Q: What does r2SCAN give for a germanium dangling bond back-bonded to three oxygen atoms near the interface of GeO2 with Ge(001) (3.7 Å into the amorphous GeO2 from interface 2, total charge 0, reaction: Ge• + HCl → Ge-Cl + H) (remark: one path at one site in one model; the released atom ends up bonded, not free; an end point may not be fully relaxed; not checked against measurements)?
A: The reaction energy at infinite separation of reactants and products is 1.12 eV.

Q: What does HSE06 give for Mg at the Ga position in beta-Ga2O3 (at the 4i position with 6 O nearest neighbours at 2.00 Å on average)?
A: The nearest-neighbor Mg-O distance (charge state +1) is 1.96 Å, the Δr(Mg) from the lattice site, q = +1 is 0.27 Å, the nearest-neighbor Mg-O distance (charge state 0) is 1.98 Å, the Δr(Mg) from the lattice site, q = 0 is 0.11 Å, the nearest-neighbor Mg-O distance (charge state -1) is 2.00 Å and the Δr(Mg) from the lattice site, q = -1 is 0.01 Å.

Q: What does harmonic transition-state theory on rev-vdW-DF2 give for the reaction NH2* → NH* + H* on Ni(111) (remark: this method missed its lab check on barriers)?
A: The log10 k_fwd (s⁻¹) at 200 °C is 7.2, the log10 k_fwd (s⁻¹) at 300 °C is 8.2, the log10 k_fwd (s⁻¹) at 400 °C is 9.0 and the log10 of the reverse reaction rate per site in s⁻¹ at unit coverages and 300 °C is 4.2.

Task: estimate the ωB97M-V/SMD//B3LYP-D4 result for the aqueous cleavage of the Si-N bond of Si(NH2)3-NHSi(CH3)3 (a cluster model of SiCN) by HF (3 further explicit waters, etchant at 1 mol/L, associative path) (remark: this method missed its lab check; probably overstates the barrier, as another protonated group would leave first; ωB97M-V's Si-N barriers are far below those from measured etch rates).
Answer: gas-phase electronic contribution to the activation free energy at 25 °C 37.0 kJ mol⁻¹, continuum solvation correction ΔΔG_solv to the free-energy barrier at 25 °C 21.1 kJ mol⁻¹, zero-point correction to the Gibbs free energy barrier at 25 °C -7.5 kJ mol⁻¹, finite-temperature enthalpy correction to the Gibbs free energy barrier (without ZPVE) at 25 °C -3.9 kJ mol⁻¹ and −TΔ‡S (25 °C) 8.0 kJ mol⁻¹

Q: What does r2SCAN+rVV10 give for Y-doped wurtzite Al0.75Sc0.25N with Y on 16.7% of cation sites ((0001) film, biaxial strain ε = +3%, one quasi-random cation arrangement in an Al28Sc12Y8N48 cell)?
A: The average QTAIM atomic charge of Al is 2.48 e, the average QTAIM atomic charge of Y is 1.98 e, the average QTAIM atomic charge of Sc is 1.90 e and the average QTAIM atomic charge of N is -2.25 e.

Q: What does r2SCAN (VASP) give for B on C's site at the triple Shockley stacking fault (5,3) on (0001) in SiC (P6_3mc) (4H polytype, Zhdanov notation read towards the Si face, charge state -1, referenced to its bulk cubic site on the lower-energy side of the polar fault) (remark: not checked against measurements; uncertain by about 0.01 eV from the potential step across the fault)?
A: The site energy at 0.9 Å from the fault center toward the cation face (cubic stacking) is 0.068 eV, the site energy at 1.6 Å from the fault center toward the anion face (cubic stacking) is 0.165 eV, the site energy at 3.5 Å from the fault center toward the cation face (hexagonal stacking) is 0.139 eV, the site energy at 4.1 Å from the fault center toward the anion face (cubic stacking) is 0.228 eV and the site energy E_site in hexagonal (ABA) stacking at a distance of 14.2 Å from the central plane of the fault in the anion-face direction is 0.328 eV.

Q: What does r2SCAN+rVV10 give for a surface N atom (bonded to 5 Ti, and to Mo of the adsorbate; level with the adsorbate-free surface's top heavy atom) beside the adsorbed product of the step MoCl5 → MoCl4* + Cl* on clean TiN(100) surface (coverage = 0.86/nm2) (remark: the product may have lower forms)?
A: The shortest N–Ti bond is 2.01 Å, the max. N-Ti bond distance is 2.19 Å and the d(N–Mo_ads) is 2.03 Å.

Task: estimate the a collision-limit estimate on ωB97M(2)//PBE0-D3(BJ) result for the gas-phase reaction SnCl(NH2)3 → SnCl(NH2)2 + NH2 (remark: not checked against measurements).
Answer: upper bound on log10(k∞/s⁻¹) at 200 °C -15.5, upper bound on log10(k∞/s⁻¹) at 300 °C -9.6 and upper bound on log10(k∞/s⁻¹) at 400 °C -5.4

Q: What does CCSD(T)//ωB97X-D3(BJ) give for the gas-phase dissociative electron attachment e⁻ + MoMeCl4 → MoMeCl3⁻ + Cl (remark: not checked against measurements; a large triples correction)?
A: The thermochemical reaction threshold ΔE(0 K) is -0.24 eV.

Task: estimate the harmonic transition-state theory on rev-vdW-DF2 result for the elementary step CH2C(CH)O* + * → CHCO* + CH2* on Cu(111) (remark: this method missed its lab check on barriers).
Answer: log10 k_fwd (s⁻¹) at 200 °C 4.5, log10 k_fwd (s⁻¹) at 300 °C 6.2, log10 k_fwd (s⁻¹) at 400 °C 7.4 and log10 of the reverse reaction rate per site in s⁻¹ at unit coverages and 300 °C 7.7

Task: estimate the r2SCAN+rVV10 result for hydroxyl-terminated monoclinic-phase HfO2(001) carrying 7.6 bridging OH groups per nm², after 1.9 OH groups per nm² were each replaced by one F (surface area of 1.05 nm² per cell) (remark: from a provisional projection).
Answer: F-Hf ICOHP (avg.), added F attached to 2 Hf -3.86 eV and avg. F-Hf bond order from ICOBI, added F on 2 Hf 0.39

Task: estimate the r2SCAN result for interstitial H in amorphous In-Ga-Zn oxide (In:Ga:Zn = 4:1:1) (charge +1, as a hydroxyl whose O is bonded to In at 2.28 Å, In at 2.41 Å, In at 2.48 Å, with the next O 2.4 Å from H) (remark: a learned potential made the glass; this method's wavenumbers just missed their lab check).
Answer: O-H stretching vibration wavenumber without anharmonic correction 3748 1/cm, O–H bond length 0.965 Å and net Bader charge of H 0.54 e